HfTa3C2 in P-3m1; DFT (r2SCAN); ε_2^inter(3 eV): 14; ε_2^inter(5 eV): 12